DFT results

compound  space group  system  method  remark  result
orthorhombic Mg₂InBi  Pmmn  -  WC  doubtful  DOS within ~0.4 eV of EF 0.434 states/eV per atom
hexagonal Ca₆AuSb₂  P-62m  -  HSE06 hybrid DFT  doubtful: it includes the strain energy of another functional's geometry  E_form -0.84 eV/atom
monoclinic InAl₄PAs₄(010)  Cm  8.1 Å film  HSE06 hybrid DFT  -  nearest-neighbor distance averaged over all atoms 2.417 Å; geometric slab thickness excluding atomic radii 6.803 Å; shortest interatomic distance 2.321 Å
monoclinic PbCd₅S₃Te₃  Cm  neutral S-on-Te antisite (S(Te)) (next to 4 Cd), 36-atom cell, from the pure elements  r2SCAN meta-GGA  -  defect formation enthalpy ΔHf -0.25 eV
orthorhombic BaPdCl₄(010)  Pbcn  18.6 Å film  DFT (PBEsol)  -  ionisation energy 5.63 eV
Lu5Tl3  P63/mcm  -  GAM  -  DOS within ~0.4 eV of EF 1.024 states/eV per atom
tetragonal Au₄Ag₅  I4/mmm  -  mBEEF  doubtful: it includes the strain energy of another functional's geometry  E_form -0.06 eV/atom
trigonal Ba₃Sr₂Nb₄O₁₅  P3m1  -  MACE-MPA-0 (machine-learned potential)  -  E_form -3.00 eV/atom